orthorhombic barium plumbate, holes | r2SCAN with spin–orbit coupling (remark: The undoped crystal's own electrons and holes change the coefficient by 10 μV/K or more up to 10¹⁸ per cm³ at 300 K, up to 10²⁰ at 600 K and up to 10²⁰ at 900 K, and the second set's often at heavier doping and lower temperature too. Those values, of which some even have their sign reversed, hang on the gap, and on giving electrons and holes the same relaxation time. r2SCAN usually makes a gap too narrow. HSE06 gives these bands a gap of 0.49 eV) | 900 K Seebeck coefficient when doped to 1e+18 carriers per cubic centimeter: -61 μV/K | 900 K Seebeck coefficient when doped to 1e+19 carriers per cubic centimeter: -32 μV/K | 900 K Seebeck coefficient when doped to 1e+20 carriers per cubic centimeter: 215 μV/K | 900 K Seebeck coefficient when doped to 1e+21 carriers per cubic centimeter: 209 μV/K
tetragonal Ruddlesden-Popper Hf2Sr3O7, conduction electrons | HSE06 with spin–orbit coupling | 900 K Seebeck coefficient when doped to 1e+18 carriers per cubic centimeter: -588 μV/K | 900 K Seebeck coefficient when doped to 1e+19 carriers per cubic centimeter: -390 μV/K | 900 K Seebeck coefficient when doped to 1e+20 carriers per cubic centimeter: -198 μV/K | 900 K Seebeck coefficient when doped to 1e+21 carriers per cubic centimeter: -91 μV/K
1T-HfTe2 (space group P-3m1), holes | r2SCAN with spin–orbit coupling (remark: The undoped crystal's own electrons and holes change the coefficient by 10 μV/K or more up to 10²⁰ per cm³ at 300 K, up to 10²⁰ at 600 K and up to 10²¹ at 900 K, and the second set's often at heavier doping and lower temperature too. Those values, of which some even have their sign reversed, hang on the overlap, and on giving electrons and holes the same relaxation time. r2SCAN can close a real gap. HSE06 gives these bands no gap) | 900 K Seebeck coefficient when doped to 1e+18 carriers per cubic centimeter: -43 μV/K | 900 K Seebeck coefficient when doped to 1e+19 carriers per cubic centimeter: -42 μV/K | 900 K Seebeck coefficient when doped to 1e+20 carriers per cubic centimeter: -36 μV/K | 900 K Seebeck coefficient when doped to 1e+21 carriers per cubic centimeter: 30 μV/K
Sr5BaO6 (space group #12), conduction electrons | r2SCAN with spin–orbit coupling | 900 K Seebeck coefficient when doped to 1e+18 carriers per cubic centimeter: -660 μV/K | 900 K Seebeck coefficient when doped to 1e+19 carriers per cubic centimeter: -462 μV/K | 900 K Seebeck coefficient when doped to 1e+20 carriers per cubic centimeter: -268 μV/K | 900 K Seebeck coefficient when doped to 1e+21 carriers per cubic centimeter: -96 μV/K
C8H8O4Zn (space group #2), holes | r2SCAN with spin–orbit coupling (remark: The holes are so heavy that they may hop rather than move in bands, which the calculation assumes) | 900 K Seebeck coefficient when doped to 1e+18 carriers per cubic centimeter: 761 μV/K | 900 K Seebeck coefficient when doped to 1e+19 carriers per cubic centimeter: 562 μV/K | 900 K Seebeck coefficient when doped to 1e+20 carriers per cubic centimeter: 363 μV/K | 900 K Seebeck coefficient when doped to 1e+21 carriers per cubic centimeter: 156 μV/K
SrBa5Te6 (space group #12), holes | HSE06 with spin–orbit coupling | 900 K Seebeck coefficient when doped to 1e+18 carriers per cubic centimeter: 632 μV/K | 900 K Seebeck coefficient when doped to 1e+19 carriers per cubic centimeter: 434 μV/K | 900 K Seebeck coefficient when doped to 1e+20 carriers per cubic centimeter: 245 μV/K | 900 K Seebeck coefficient when doped to 1e+21 carriers per cubic centimeter: 99 μV/K
Al14Ca11O32 (space group #5), conduction electrons | r2SCAN with spin–orbit coupling | 900 K Seebeck coefficient when doped to 1e+18 carriers per cubic centimeter: -559 μV/K | 900 K Seebeck coefficient when doped to 1e+19 carriers per cubic centimeter: -362 μV/K | 900 K Seebeck coefficient when doped to 1e+20 carriers per cubic centimeter: -176 μV/K
Cs4KLiGa2F12 (space group R-3m), holes | r2SCAN with spin–orbit coupling (remark: The holes are so heavy that they may hop rather than move in bands, which the calculation assumes) | 900 K Seebeck coefficient when doped to 1e+18 carriers per cubic centimeter: 905 μV/K | 900 K Seebeck coefficient when doped to 1e+19 carriers per cubic centimeter: 707 μV/K | 900 K Seebeck coefficient when doped to 1e+20 carriers per cubic centimeter: 508 μV/K | 900 K Seebeck coefficient when doped to 1e+21 carriers per cubic centimeter: 310 μV/K
BaMgGe (space group P4/nmm), electrons | HSE06 with spin–orbit coupling | 900 K Seebeck coefficient when doped to 1e+18 carriers per cubic centimeter: 31 μV/K | 900 K Seebeck coefficient when doped to 1e+19 carriers per cubic centimeter: 30 μV/K | 900 K Seebeck coefficient when doped to 1e+20 carriers per cubic centimeter: 17 μV/K | 900 K Seebeck coefficient when doped to 1e+21 carriers per cubic centimeter: -52 μV/K
AlSiO3 (space group #162), holes | r2SCAN with spin–orbit coupling | 900 K Seebeck coefficient when doped to 1e+18 carriers per cubic centimeter: 709 μV/K | 900 K Seebeck coefficient when doped to 1e+19 carriers per cubic centimeter: 511 μV/K | 900 K Seebeck coefficient when doped to 1e+20 carriers per cubic centimeter: 318 μV/K | 900 K Seebeck coefficient when doped to 1e+21 carriers per cubic centimeter: 159 μV/K
CaBa2Si4B2O14 (space group #121), conduction electrons | HSE06 with spin–orbit coupling | 900 K Seebeck coefficient when doped to 1e+18 carriers per cubic centimeter: -557 μV/K | 900 K Seebeck coefficient when doped to 1e+19 carriers per cubic centimeter: -360 μV/K | 900 K Seebeck coefficient when doped to 1e+20 carriers per cubic centimeter: -174 μV/K
Hf3SiO8 (space group #121), holes | r2SCAN with spin–orbit coupling | 900 K Seebeck coefficient when doped to 1e+18 carriers per cubic centimeter: 858 μV/K | 900 K Seebeck coefficient when doped to 1e+19 carriers per cubic centimeter: 659 μV/K | 900 K Seebeck coefficient when doped to 1e+20 carriers per cubic centimeter: 461 μV/K | 900 K Seebeck coefficient when doped to 1e+21 carriers per cubic centimeter: 264 μV/K
SnSrGeO5 (space group #15), conduction electrons | r2SCAN with spin–orbit coupling | 900 K Seebeck coefficient when doped to 1e+18 carriers per cubic centimeter: -503 μV/K | 900 K Seebeck coefficient when doped to 1e+19 carriers per cubic centimeter: -307 μV/K | 900 K Seebeck coefficient when doped to 1e+20 carriers per cubic centimeter: -132 μV/K
ZnLa2O4 (space group #62), conduction electrons | HSE06 with spin–orbit coupling | 900 K Seebeck coefficient when doped to 1e+18 carriers per cubic centimeter: -567 μV/K | 900 K Seebeck coefficient when doped to 1e+19 carriers per cubic centimeter: -369 μV/K | 900 K Seebeck coefficient when doped to 1e+20 carriers per cubic centimeter: -182 μV/K | 900 K Seebeck coefficient when doped to 1e+21 carriers per cubic centimeter: -38 μV/K
BiNbO4 (bismuth niobate) (space group #36), holes | HSE06 with spin–orbit coupling | 900 K Seebeck coefficient when doped to 1e+18 carriers per cubic centimeter: 845 μV/K | 900 K Seebeck coefficient when doped to 1e+19 carriers per cubic centimeter: 647 μV/K | 900 K Seebeck coefficient when doped to 1e+20 carriers per cubic centimeter: 449 μV/K | 900 K Seebeck coefficient when doped to 1e+21 carriers per cubic centimeter: 251 μV/K
Sr3Y(BO3)3 (BOYS) (space group #148), conduction electrons | HSE06 with spin–orbit coupling | 900 K Seebeck coefficient when doped to 1e+18 carriers per cubic centimeter: -553 μV/K | 900 K Seebeck coefficient when doped to 1e+19 carriers per cubic centimeter: -356 μV/K | 900 K Seebeck coefficient when doped to 1e+20 carriers per cubic centimeter: -171 μV/K | 900 K Seebeck coefficient when doped to 1e+21 carriers per cubic centimeter: -42 μV/K
NaBrO3 (space group P213), electrons | r2SCAN with spin–orbit coupling | 900 K Seebeck coefficient when doped to 1e+18 carriers per cubic centimeter: -847 μV/K | 900 K Seebeck coefficient when doped to 1e+19 carriers per cubic centimeter: -649 μV/K | 900 K Seebeck coefficient when doped to 1e+20 carriers per cubic centimeter: -450 μV/K | 900 K Seebeck coefficient when doped to 1e+21 carriers per cubic centimeter: -252 μV/K
PtLa2CaO6 (space group #14), conduction electrons | r2SCAN with spin–orbit coupling | 900 K Seebeck coefficient when doped to 1e+18 carriers per cubic centimeter: -831 μV/K | 900 K Seebeck coefficient when doped to 1e+19 carriers per cubic centimeter: -632 μV/K | 900 K Seebeck coefficient when doped to 1e+20 carriers per cubic centimeter: -434 μV/K | 900 K Seebeck coefficient when doped to 1e+21 carriers per cubic centimeter: -236 μV/K
BaNb2O11P2 (space group #166), holes | HSE06 with spin–orbit coupling | 900 K Seebeck coefficient when doped to 1e+18 carriers per cubic centimeter: 825 μV/K | 900 K Seebeck coefficient when doped to 1e+19 carriers per cubic centimeter: 626 μV/K | 900 K Seebeck coefficient when doped to 1e+20 carriers per cubic centimeter: 428 μV/K | 900 K Seebeck coefficient when doped to 1e+21 carriers per cubic centimeter: 229 μV/K
Ga2BiS4 (space group #126), conduction electrons | r2SCAN with spin–orbit coupling | 900 K Seebeck coefficient when doped to 1e+18 carriers per cubic centimeter: -715 μV/K | 900 K Seebeck coefficient when doped to 1e+19 carriers per cubic centimeter: -517 μV/K | 900 K Seebeck coefficient when doped to 1e+20 carriers per cubic centimeter: -317 μV/K | 900 K Seebeck coefficient when doped to 1e+21 carriers per cubic centimeter: -106 μV/K
TiLi2Cs2O4 (space group #2), holes | HSE06 with spin–orbit coupling (remark: The holes are so heavy that they may hop rather than move in bands, which the calculation assumes) | 900 K Seebeck coefficient when doped to 1e+18 carriers per cubic centimeter: 812 μV/K | 900 K Seebeck coefficient when doped to 1e+19 carriers per cubic centimeter: 614 μV/K | 900 K Seebeck coefficient when doped to 1e+20 carriers per cubic centimeter: 415 μV/K | 900 K Seebeck coefficient when doped to 1e+21 carriers per cubic centimeter: 218 μV/K
Zr(SO4)2 (space group Pnma), holes | r2SCAN with spin–orbit coupling (remark: The holes are so heavy that they may hop rather than move in bands, which the calculation assumes) | 900 K Seebeck coefficient when doped to 1e+18 carriers per cubic centimeter: 868 μV/K | 900 K Seebeck coefficient when doped to 1e+19 carriers per cubic centimeter: 670 μV/K | 900 K Seebeck coefficient when doped to 1e+20 carriers per cubic centimeter: 472 μV/K | 900 K Seebeck coefficient when doped to 1e+21 carriers per cubic centimeter: 273 μV/K
Ag4TeO5 (space group I4/m), electrons | HSE06 with spin–orbit coupling | 900 K Seebeck coefficient when doped to 1e+18 carriers per cubic centimeter: -428 μV/K | 900 K Seebeck coefficient when doped to 1e+19 carriers per cubic centimeter: -346 μV/K | 900 K Seebeck coefficient when doped to 1e+20 carriers per cubic centimeter: -167 μV/K
monoclinic TaBiBa2O6, conduction electrons | HSE06 with spin–orbit coupling | 900 K Seebeck coefficient when doped to 1e+18 carriers per cubic centimeter: -657 μV/K | 900 K Seebeck coefficient when doped to 1e+19 carriers per cubic centimeter: -460 μV/K | 900 K Seebeck coefficient when doped to 1e+20 carriers per cubic centimeter: -276 μV/K | 900 K Seebeck coefficient when doped to 1e+21 carriers per cubic centimeter: -126 μV/K